Mg4SSeTe2 [P3m1, #156] was studied in rSCAN, where its calculated VBM–CBM gap equals 2.30 eV.
Within PET-MAD-S 1.6 (machine-learned potential), fluorite CdF2 [Fm-3m] (-0.75% uniaxial strain along [111]) is found to have an E(ε) − E(0) of 0.172 meV/atom and an applied uniaxial stress (σ > 0 for tension) of -0.562 GPa.
ordered AlSb0.25As0.75 [P-43m, #215] was studied in PBEsol (remark: doubtful), where its mean electronic dielectric constant ε∞ equals 10.40, its average κL at 300 K equals 40.65 W/mK, its Tr(κL)/3 at 300 K with zero isotopic mass variance equals 41.10 W/mK and its n∞ (orientational average) equals 3.225.
Within r2SCAN, D019 Mn3Ge (+2.4% biaxial strain in (0001), no Poisson relaxation) is found to have a wavenumber of the lowest-lying optical phonon at the Brillouin zone centre (negative if imaginary) of 102.5 cm-1.
CdZnSi2SbP3 [P1, #1] (under 2 GPa) was studied in HSE06, where its volume per atom equals 21.5 Å3/atom.
KRbO [P4/nmm, #129] was studied in HSE06, where its formation energy from the elements equals -0.81 eV atom⁻¹.
Within revTPSS, Fr2RbH3 [I4/mmm] (-2% biaxial strain in the (100) plane) is found to have an E(ε) − E(0) of 1.936 meV/atom and an avg. in-plane stress (+ = tension) of -0.462 GPa.
Within SevenNet-l3i5+D3(BJ) (machine-learned potential), CdBe3S3Se [Pmm2, #25] (remark: without LO-TO splitting) is found to have a highest Γ-point phonon frequency of 621 cm-1.
RhNi2Sn [P4/mmm, #123] was studied in MACE-MPA-0 (machine-learned potential), where its compression modulus equals 176 GPa.
GeBi2SeTe3 [R3m, #160] (biaxially strained by +3.6% in the (11-20) plane) was studied in rVV10, where its E(ε) − E(0) equals 15.42 meV/atom and its avg. in-plane stress (+ = tension) equals 1.925 GPa.
Within SevenNet-0 (machine-learned potential), Nb8Cr [I4/mmm, #139] is found to have a formation energy from the elements of 0.06 eV atom⁻¹.
Within TM, Y2Si3 [Fdd2, #43] is found to have a DOS within ~0.2 eV of EF of 0.408 states/eV per atom.